Within EV93, tetragonal F$_{4}$Tl$_{2}$Zn (space group I4/mmm) is found to have a ⟨ε$_{∞}$⟩ of 3.313, a mean long-wavelength refractive index of 1.820 and a birefringence (n$_{e}$ − n$_{o}$) of -0.010. Within DFT-PBEsol, BeCa2O3 (space group Imm2) is found to have a ⟨ε$_{∞}$⟩ of 4.067 and a mean long-wavelength refractive index of 2.017.